Calculations on the etch step (*Si)2(*SiH)SiF + HF(g) → (*Si)(*SiH)SiF2 + *SiH (HF breaking the Si-Si back bond) on H-terminated Si(100)-(2×1), one H per dimer atom (surface unit cell of 1.18 nm²) with RPBE//r²SCAN+rVV10 (remark: not checked against measurements) yield an E_ads before reaction (negative = bound) of -0.07 eV and a reaction energy referenced to the separated reactants of -0.33 eV.
Calculations on a Cl atom (no bond to the surface; accepting 3 H bonds from O) of reacted SiMeCl3 (split into CH3Cl2Si (on O) and Cl (with no bond to the surface)) on OH-terminated amorphous Al₂O₃ (7.2 OH nm⁻²) (θ = 0.90 nm⁻²) with HSE06 ΔSCF on r²SCAN+rVV10 geometries (remark: not checked against measurements; one small patch, and a learned potential made the glass; the surface is metastable, as it has a lower form; other products may be lower) yield a core-level Cl 2p3/2 binding-energy shift (relative to Cl bonded to Si in gaseous SiMeCl3) of -3.23 eV.
With HSE06 ΔSCF on r²SCAN geometries, we obtain for Si on N's site next to Si on N's site in β-Si3N4 (P63/m) (charge 0, on the N site with 3 Si at 1.73 Å, atom: Si with 4 N at 1.74 to 1.76 Å, 3.6 Å from the defect) (remark: such values missed their lab check; the frozen core may make Si's shifts 10 to 20% too large) a ΔBE(Si 2p) vs. defect-free bulk of 0.22 eV.
Calculations on a 5-atom Cu cluster on single-layer hexagonal BN (energetically preferred 3D or upright adsorption geometry) with r²SCAN+rVV10 yield a shortest Cu-Cu distance in the cluster of 2.31 Å, a shortest interatomic distance to N in the surface of 2.01 Å, an overall charge state of the cluster from Bader charge analysis of 0.01 e, a total Hirshfeld spin moment of the cluster of 0.9 Bohr magnetons and an energy to detach the cluster from the support with its shape held frozen (positive if bound) of 1.44 eV.
With RPBE//rev-vdW-DF2, we obtain for the reaction Rh(C2H5)* → Rh* + C2H5* on Al/Rh-terminated RhAl(110) (remark: this method puts whole depositions too far uphill) a ΔE_rxn (species adsorbed separately) of 0.48 eV.
With scalar-relativistic CCSD(T), we obtain for an isolated neutral Ar–Rb atom pair (energy: CM frame, scattering: classical, potential: repulsive part, state: lowest found) (remark: not checked against measurements) a momentum-transport cross section for collisions at 100 eV of 4.57 Å², a momentum-transport cross section for collisions at 300 eV of 2.55 Å² and a momentum-transport cross section for collisions at 1000 eV of 1.20 Å².
Calculations on perovskite SrTiO₃:Zn,La (1 Zn_Ti + 2 La_Sr per 4 f.u.) (stress-free P1 cell, most stable ordering found, pseudocubic frame with a ≤ b ≤ c, single-domain state at 0 K, strain held fixed) with GGA-PBEsol (remark: the same calculation in r2SCAN+rVV10 missed its lab check; the cell is polar, so this may be a frozen ferroelectric's response; omits the quantum motion that keeps real SrTiO3 non-polar) yield a dielectric constant along a between fields of ±1 MV/cm of 110, a polarization change ΔP along a under 1 MV/cm applied in the dielectrically stiffer sense of 8.34 μC cm⁻², a dielectric energy density under 1 MV/cm applied in the less polarizable sense along a of 3.54 J/cm³, an electric-field-induced polarisation at 1 MV/cm along the softer of the ±a directions of 11.04 μC cm⁻² and a Wst (1 MV/cm, E ∥ a, softer sense) of 4.65 J/cm³.
With r²SCAN+rVV10, we obtain for the reaction Si-N + NH3 → Si-NH2 + H-N of one molecule with one Si-N bond in Si₅₂N₅₆H₁₆ supercell representing Si-rich amorphous SiN:H with 13 at% H (for one typical Si–N bond of length 1.71 Å, Si bound to 1 H and 3 N, departing N bound to 3 Si, Si–N–Si angles of 115° and 118° to this bond) (remark: not checked against measurements; the glass is a bond-switching model; other bonds change too; includes a lasting rearrangement of the glass) a relative energy ΔE of the reactant complex (free gas + empty glass = 0) of 0.66 eV.
With HSE, we obtain for Y on the Dy site in cubic Dy₂O₃ (8a site, CN = 6 (O), d_avg = 2.28 Å) (remark: this charge state isn't settled) a nearest-neighbor Y-O distance (charge state +2) of 2.14 Å, a displacement of Y from the lattice site in charge state +2 of 0.33 Å, a nearest-neighbor Y-O distance (charge state 0) of 2.26 Å and a displacement of Y from the lattice site in charge state 0 of 0.00 Å.
Calculations on an ordered monolayer of the phosphonic acid C4H11O3P (R-PO(OH)2 → RPO3* + H2, R = butyl) on clean Ru(0001) single-crystal surface (grafting density 3.17 molecules/nm², 1 per simulation cell) with optB88-vdW on rev-vdW-DF2 geometries (remark: not checked against measurements) yield an average reaction energy per adsorbate (uncoated surface and gas as reference, negative = favourable) of -2.39 eV.
With r²SCAN with half a core hole, we obtain for an O atom (neighbours Zn at 2.02 Å (which has 3 O), Zn at 2.03 Å (5 O), In at 2.06 Å (5 O), In at 2.15 Å (5 O); 2.67 Å from the defect) at an O vacancy (charge 0; the missing O was bonded to 3 In and 1 Zn; nearest metals Zn at 1.8 Å, In at 2.0 Å, In at 2.5 Å, In at 2.7 Å and Zn at 2.8 Å) in In-Zn-O in the amorphous phase (In:Zn at. ratio 1:1) (remark: such values missed their lab check; a learned potential made the glass) an O K-edge absorption onset shift relative to the same atom without the defect of -0.51 eV and a change in oxygen K-edge X-ray absorption centroid energy from that of the same atom without the defect of -0.14 eV.
Calculations on a Zn atom (bonded to 4 O; 3.56 Å from the defect) at an O vacancy (charge +2; the missing O was bonded to 1 In and 3 Zn; nearest metals In at 2.1 Å, Zn at 2.3 Å, Zn at 2.7 Å, Zn at 3.1 Å and Zn at 3.2 Å) in In-Zn-O in the amorphous phase (In:Zn at. ratio 1:3) with r²SCAN (remark: not checked against measurements; a learned potential made the glass; without the cell's charged background, about 0.2 eV higher per unit of positive charge; with the core hole its sign may differ) yield an initial-state Zn 1s binding energy relative to the average for zinc in the defect-free film of -0.23 eV and a ΔEB(Zn 1s, initial state) with respect to the same site in the defect-free cell of 0.01 eV.
With rev-vdW-DF2//r²SCAN+rVV10, we obtain for the reaction O-H* + Hf(NEtMe)4 → O-Hf(NEtMe)3* + HNEtMe (Hf(NEtMe)4 = tetrakis(ethylmethylamido)hafnium) on amorphous Si₂N₂O with surface coverages of 1.7 nm⁻² for NH₂, 3.4 nm⁻² for OH and 3.4 nm⁻² for NH (1.18 nm² surface unit cell) (remark: not checked against measurements; its edge-sharing tetrahedra may be unusually reactive; one patch of a glass that a learned potential made; the slab has a lower form) a reaction energy before product desorption, relative to the separated reactants of -2.04 eV, a reaction energy from the separated reactants to the separated products of -1.38 eV, an energy of the separated products relative to the separated reactants, with surface annealing of -1.56 eV and an E_des of the gaseous product of 0.66 eV.
Calculations on the reaction RhCp(CO)2(g) + 1/2 chd(g) → Rh(s) + 1/2 C6H6(g) + CpH(g) + 2 CO(g) (chd: 1,3-cyclohexadiene) with CCSD(T) with measured sublimation enthalpies yield an enthalpy of reaction at 298 K of 0.62 eV.
With LAK on r²SCAN geometries, we obtain for an O atom (bonded to 1 In, 2 Ga and 1 Zn; 3.18 Å from the defect) at interstitial H (charge -1; as a hydroxyl; nearest metals Ga at 2.4 Å, Zn at 2.8 Å, In at 2.9 Å, Ga at 3.0 Å and Ga at 3.2 Å) in a-InGaZnO₄ at a low density of 5.24 g/cm³ (remark: such values missed their lab check; a learned potential made the glass; it may ionize in a larger cell; metals trap two of the electrons, and in HSE06 such forms are almost never as stable as charge +1; includes a lasting rearrangement of the glass) a ¹⁷O quadrupole coupling constant (C_Q) of -1.66 MHz.
Calculations on the reaction Ni(CH3N(CH3)CHCH(CH3)O)(dmap)* → Ni(dmap)* + CH3N(CH3)CHCH(CH3)O* on Ni/Si-terminated NiSi(111) (dmap: 1-dimethylamino-2-propoxide) with rev-vdW-DF2 (remark: this method missed its lab check; the saddle has no imaginary mode on a rigid slab; the barrier may be too low, as DFT didn't follow the whole path) yield an energy barrier for the surface reaction from the adsorbed initial state of 0.23 eV.